Simulation summary

| crystal | symmetry | method | remark | result |
|---|---|---|---|---|
| Ba₂TiAs₂ | Ibam, No. 72 | r2SCAN+rVV10 | - | n(As 4p) per atom summed over filled states 4.5; occupied As 4p band center relative to the Fermi level -3.01 eV |
| LaPdCuSi₂ | I4̄m2, No. 119 | DFT (r2SCAN) | - | formation energy -0.79 eV/atom |
| Sc4CO3 | Pm-3m | DFT (r2SCAN) | - | n(Sc 3d) per atom summed over filled states 1.7; occupied Sc 3d band center relative to the Fermi level -4.13 eV; n(C 2p) per atom summed over filled states 3.5; occupied C 2p band center relative to the Fermi level -3.02 eV; n(O 2p) per atom summed over filled states 5.0; occupied O 2p band center relative to the Fermi level -6.89 eV |
| Lu₃Y₁₃O₂₄ | P1, No. 1 | DFT (r2SCAN) | - | electron band mass 0.55 m0 |
| Sr₄FeNbO₈ | Cmmm, No. 65 | r2SCAN+U | - | net spin moment 0.00 μB per atom |
| ordered Ga₀.₅Al₀.₅Sb | R3m, No. 160 | r2SCAN+rVV10 | - | formation energy -0.22 eV/atom |
| BaPdAgSn₂ | P4/nmm, No. 129 | DFT (r2SCAN) | - | G 24.9 GPa; tensile modulus 66.4 GPa; ν 0.33; mass density 7.67 g/cm^3; bulk modulus (K) 65.6 GPa; universal anisotropy index (5G_V/GR + KV/KR − 6) 0.43 |
| Ba₅Sb₃Cl | P6₃/mcm, No. 193 | r2SCAN+rVV10 | - | ΔE_hull 0.0 meV/atom; E_coh per atom 3.98 eV/atom; mass density 5.29 g/cm^3; heat of formation with spin-orbit effects included -1.663 eV/atom |
| Cs₂AcNpSe₄ | P2/m, No. 10 | r2SCAN+rVV10 | - | volume 36.1 Å³ per atom |
| CrF₃ (chromium(III) fluoride) | R3̄c, No. 167 | GW (G₀W₀@r2SCAN) | - | calculated bandgap 5.90 eV |
| La₅Ge₂Sb | I4/mcm, No. 140 | DFT (r2SCAN) | - | slope of ln(magnetic moment) vs. ln(volume) 1.27; bulk modulus (K) 48.1 GPa |
| V₃Cr₂Au | P4/mmm, No. 123 | DFT (r2SCAN) | - | density of states at the Fermi level with spin-orbit coupling 0.78 per eV per atom |
| In₂TeO₆ (indium tellurate) | P4₂/mnm, No. 136 | r2SCAN shifted to the HSE06 gap | - | long-wavelength refractive index 1.95; high-frequency dielectric constant 3.80; refractive index at a wavelength of 589 nm 2.00; Δn(λ → ∞) 0.069; optical anisotropy Δn (589 nm) 0.062; threshold energy for direct absorption of 1 per micrometer 3.23 eV |
| Mg2NiAu4 | I4/mmm | DFT (r2SCAN) | - | Mg–Au nearest-neighbor distance 2.77 angstrom; Ni–Au nearest-neighbor distance 2.77 angstrom |
| PtGe₄ | P4/nbm, No. 125 | DFT (r2SCAN) | - | average QTAIM atomic volume of Pt 21.1 Å³; average QTAIM atomic volume of Ge 17.1 Å³ |
| EuMoON₂ | P1, No. 1 | DFT (r2SCAN) | - | Eu-5d N(EF) per eV per Eu atom 0.047; Eu-4f N(EF) per eV per Eu atom 2.85; Mo-4d N(EF) per eV per Mo atom 0.23; O-2p N(EF) per eV per O atom 0.067; N-2p N(EF) per eV per N atom 0.076 |
| Y2CuGaGe2 | Pmm2 | DFT (r2SCAN) | metallic, and in good metals electrons carry most of the heat | ratio of bulk modulus to shear modulus 1.43; longitudinal speed of sound 5.31 km/s; transverse elastic wave velocity vt 3.20 km/s; mean acoustic wave velocity 3.53 km/s; Debye temperature θD 388 K; amorphous limit of the lattice thermal conductivity 0.89 W/(m·K) |
| SrRhF₆ | Fm3̄m, No. 225 | hybrid DFT (HSE06) | - | calculated direct band gap 2.34 eV |
| NiGeTe | P21/c | DFT (r2SCAN) | - | unscreened plasma frequency 2.20 eV; vF,rms 3.89 ×10⁵ m/s; bulk resistivity × electron mean free path 41.6 ×10⁻¹⁶ Ω m²; ωp,min 2.05 eV; ħω_p (max) 2.32 eV; ρ × λ (best axis) 37.1 ×10⁻¹⁶ Ω m² |
| RaTcH₉ | P6₃/mmc, No. 194 | hybrid DFT (HSE06) | - | calculated bandgap 4.80 eV |
| YBi2NpO8 | Cmmm | r2SCAN + spin-orbit coupling | - | Eg (r2SCAN+SOC) 0.22 eV |
| TiPdZn | P4/nmm | DFT (r2SCAN) | - | average QTAIM atomic volume of Ti 12.6 Å³; average QTAIM atomic volume of Pd 19.3 Å³; average QTAIM atomic volume of Zn 12.6 Å³ |
| RbFe(HPO3)2 | P63mc | r2SCAN+U | - | H–P nearest-neighbor distance 1.39 angstrom; P–O nearest-neighbor distance 1.52 angstrom; Fe–O nearest-neighbor distance 2.01 angstrom; Rb–O nearest-neighbor distance 3.04 angstrom |
| Y₃NiZn₃Ge₂ | P6̄2m, No. 189 | DFT (r2SCAN) | - | Y-site Vzz -2.36 ×10²¹ V/m²; EFG asymmetry parameter η at the Y site 0.30; Ni-site Vzz 0.69 ×10²¹ V/m²; EFG asymmetry parameter η at the Ni site 0.00; Ni quadrupolar coupling constant CQ (absolute value) 2.70 MHz; position of the highest-frequency peak in the nickel NQR spectrum 1.35 MHz |
| melilite-type Sr₂CuSi₂O₇ | - | DFT (r2SCAN) | - | ratio of bulk modulus to shear modulus 2.20; longitudinal speed of sound 6.18 km/s; transverse elastic wave velocity vt 3.28 km/s; mean acoustic wave velocity 3.67 km/s; Debye temperature θD 454 K; amorphous limit of the lattice thermal conductivity 1.2 W/(m·K) |
| Y₂Te₃ (yttrium(III) telluride) | R3̄, No. 148 | r2SCAN shifted to the HSE06 gap + spin-orbit coupling | - | calculated absorption edge offset above Eg 0.38 eV; threshold energy for direct absorption of 10 per micrometer 2.19 eV; coefficient of direct absorption for 589 nm light 6.0 per μm; limiting efficiency of a 0.5-micrometre-thick solar cell based on the direct absorption spectrum 21.2 % |
| CrNiPt₂ | I4/mmm, No. 139 | DFT (r2SCAN) | - | optical dielectric constant (real part, 633 nm) -6.1; ε2 at 633 nm 20 |
| ordered Sn₀.₇₅Ge₀.₂₅Se | P2/c, No. 13 | r2SCAN+rVV10 | - | n(Sn 5s) per atom summed over filled states 1.9; occupied Sn 5s band center relative to the Fermi level -6.40 eV; n(Sn 5p) per atom summed over filled states 1.8; n(Ge 4s) per atom summed over filled states 1.9; occupied Ge 4s band center relative to the Fermi level -7.62 eV; n(Ge 4p) per atom summed over filled states 1.9 |
| Ca2Ir3AuGe4 | P-4m2 | DFT (r2SCAN) | - | Ca-3d N(EF) per eV per Ca atom 0.39; Ir-5d N(EF) per eV per Ir atom 0.69; Au-5d N(EF) per eV per Au atom 0.23; Ge-4s N(EF) per eV per Ge atom 0.039; Ge-4p N(EF) per eV per Ge atom 0.43 |
| Ta₃AlB₈ | P6/mmm, No. 191 | DFT (r2SCAN) | - | Al-site Vzz 0.86 ×10²¹ V/m²; EFG asymmetry parameter η at the Al site 0.00; Al quadrupolar coupling constant CQ (absolute value) 3.06 MHz; position of the highest-frequency peak in the aluminum NQR spectrum 0.919 MHz |
| La₄RuIn₁₂ | Im3̄m, No. 229 | DFT (r2SCAN) | - | volume 25.8 Å³ per atom |
| LiSrMnCl₆ | C2, No. 5 | r2SCAN+U+rVV10 | - | local magnetic moment on Mn 3.80 μB |